DFT results

crystal  case  functional  remark  result
pristine (100) surface of TiN  reaction [C8H17O3P]H* + Ru(EtCp)2 → [C8H17O3P]Ru(EtCp)* + EtCpH (Ru(EtCp)2 = bis(ethylcyclopentadienyl)ruthenium) at a full inhibitor layer of octylphosphonic acid (bound by OctPO3H2 → PC8H18O3* + ½ H2; 5.0 per nm²), 1.78 nm² periodic slab, gas held at 10 Pa  transition-state theory on rev-vdW-DF2//r2SCAN+rVV10  not checked against measurements; from a constrained structure, not a true saddle; its electronic state is in doubt; the final products' energy is unknown; with estimated vibrations  log10 of the net rate per site in s⁻¹, ignoring competing reactions (150 °C) -95.2; log10 of the net rate per site in s⁻¹, ignoring competing reactions (250 °C) -77.2; log10 of the net rate per site in s⁻¹, ignoring competing reactions (350 °C) -64.9
a-HfO2 surface covered with fluorine at 6.7 atoms/nm²  reaction [C6H6N]H* + Ru(EtCp)2 → [C6H6N]Ru(EtCp)* + EtCpH (Ru(EtCp)2 = bis(ethylcyclopentadienyl)ruthenium) at a full inhibitor layer of aniline (bound by aniline → aniline*; 3.3 per nm²), 1.19 nm² periodic slab, gas held at 10 Pa  transition-state theory on r2SCAN+rVV10  not checked against measurements; a higher saddle may lie on the way; a spectator ligand has slipped on or left its metal; one patch of a glass that a learned potential made; the slab has a lower form; with estimated vibrations  Arrhenius activation energy of the reaction from the adsorbed state (250 °C) 4.39 eV; log10 of the prefactor of the reaction from the adsorbed state in s⁻¹ (250 °C) 13.3; log10 of the rate constant of the reaction from the adsorbed state in s⁻¹ (250 °C) -28.9; log10 of the reverse rate constant in s⁻¹ (250 °C) 5.4; log10 of the reaction probability per collision (250 °C) -40.0
amorphous Si3N4 with 4.3 NH2 and 4.3 NH per nm²  reaction C8H18O3P* + H2O → OctPO3H2 + OH* at a full inhibitor layer of octylphosphonic acid (bound by OctPO3H2 + NH2* → PC8H18O3* + NH3; 4.3 per nm²), 1.16 nm² cell  r2SCAN+rVV10  this method missed its lab check on layers' densities and losses; its edge-sharing tetrahedra may be unusually reactive; one patch of a glass that a learned potential made; the slab has a lower form  activation barrier (from the adsorbed state) 1.28 eV; transition-state energy (relative to the separated reactants) 1.02 eV; reaction energy (from the separated reactants to the adsorbed products) 0.03 eV; reaction energy (from the separated reactants to the separated products) 1.98 eV; desorption energy of the gaseous product 1.94 eV
amorphous SiO2 film surface with an areal OH density of 4.1/nm²  reaction O-[C3H9Si]* + LaCp3 → O-La(C5H5)2* + [C3H9Si]C5H5 (LaCp3 = tris(cyclopentadienyl)lanthanum) at a full inhibitor layer of (dimethylamino)trimethylsilane (bound by SiMe3(NMe2) + H* → SiC3H9* + C2H7N; 2.8 per nm²), surface cell area 1.45 nm²  optB88-vdW//r2SCAN+rVV10  not checked against measurements; a higher saddle may lie on the way; from a constrained structure, not a true saddle; one patch of a glass that a learned potential made; the slab has a lower form; the true top may be higher  transition-state energy (relative to the separated reactants) 1.40 eV
amorphous Al2O3 film surface with an areal OH density of 7.2/nm²  reaction Mo(CO)6 → Mo(CO)5* + CO at a full inhibitor layer of octylphosphonic acid (bound by OctPO3H2 → OctPO3H2*; 4.5 per nm²), surface cell area 1.11 nm²  optB88-vdW//r2SCAN+rVV10  not checked against measurements; a structure isn't fully relaxed; from a constrained structure, not a true saddle; one patch of a glass that a learned potential made; the reference layer relaxed to a lower form; the slab has a lower form  transition-state energy (relative to the separated reactants) 6.24 eV; activation barrier (from the adsorbed state) 6.92 eV
Si(100) (2×1) reconstructed surface with every dimer atom capped by one H  reaction MoOCl4 → MoOCl3* + Cl* (opening one of the surface's Si-Si bonds), surface cell area 1.18 nm²  HSE06-D3(BJ)//r2SCAN+rVV10  r2SCAN+rVV10 missed its lab check on barriers; a higher saddle may lie on the way; a spin crossing wasn't calculated; an electron probably moves on adsorption; an unconfirmed saddle; its electronic state is in doubt; the path was followed in a higher electronic state  activation barrier (from the adsorbed state) 0.72 eV
Cu (111), bare  HfCl4 adsorbed on a full inhibitor layer of 1-hexene (bound by BuCHCH2 → C6H11* + ½ H2; 2.7 per nm²), surface cell area 1.48 nm²  transition-state theory on optB88-vdW//r2SCAN+rVV10  not checked against measurements; with estimated vibrations  Arrhenius activation energy of molecular desorption (250 °C) 0.63 eV; log10 of the rate constant of molecular desorption in s⁻¹ (150 °C) 9.0; log10 of the rate constant of molecular desorption in s⁻¹ (250 °C) 10.4; log10 of the rate constant of molecular desorption in s⁻¹ (350 °C) 11.4
tungsten (110) surface with an ordered (2×1) oxygen adlayer in three-fold hollows at half-monolayer coverage  reaction RuCp2 → C10H9Ru* + H* (by C-H scission, with the H going to the surface's O; RuCp2 = bis(cyclopentadienyl)ruthenium), surface cell area 1.13 nm²  rev-vdW-DF2//r2SCAN+rVV10  not checked against measurements  reaction energy (from the separated reactants to the adsorbed products) -0.28 eV
Mo(110), with half a layer of O in threefold hollows (2×1)  reaction [C6H6N]* + MoO2Cl2 → Cl* + [C6H6N]MoO2Cl at a full inhibitor layer of aniline (bound by aniline → C6H6N* + ½ H2; 3.9 per nm²), less one molecule per cell,, 1.82 nm² cell  optB88-vdW//r2SCAN+rVV10  not checked against measurements  reaction energy (from the separated reactants to the separated products) 0.55 eV
Ru (0001), bare  reaction Ta(NtBu)(NMe2)3 → Ta(NtBu)(NMe2)2* + NMe2* (Ta(NtBu)(NMe2)3 = (tert-butylimido)tris(dimethylamido)tantalum) at a full inhibitor layer of butanethiol (bound by BuSH → C4H9S* + ½ H2; 5.7 per nm²), 1.57 nm² periodic slab, gas held at 10 Pa  transition-state theory on optB88-vdW//r2SCAN+rVV10  not checked against measurements; a surface atom is drawn up, over an unknown barrier; from a constrained structure, not a true saddle; the final products' energy is unknown; with estimated vibrations  log10 of the net rate per site in s⁻¹, ignoring competing reactions (150 °C) -80.2; log10 of the net rate per site in s⁻¹, ignoring competing reactions (250 °C) -66.1; log10 of the net rate per site in s⁻¹, ignoring competing reactions (350 °C) -56.6
2×1 reconstruction of the Si0.5Ge0.5 (100) surface terminated with one hydrogen per dimerized atom  reaction MoCl5 → MoCl5* (in which the surface's Si-Ge bond parts), surface cell area 1.22 nm²  rev-vdW-DF2//r2SCAN+rVV10  not checked against measurements; one random arrangement of the alloy; other bonds change too  reaction energy (from the separated reactants to the adsorbed products) -0.22 eV